Simulation summary

r²SCAN run on Ga2SSeTe (space group Cm) finished: computed Eg (direct) = 1.106 eV
HSE06 run on Nb2 Pt1 W1 (space group Amm2, No. 38) finished: computed energy gap = 0.00 eV
WC run on Cu1 S2 Y1 (space group P-4m2, No. 115) finished: computed Eg (direct) = 1.555 eV
MACE-MPA-0 (machine-learned potential) run on Al4BN4As (space group R3m) finished: lowest ω_opt(Γ) (< 0 if imaginary) = 52.93 cm⁻¹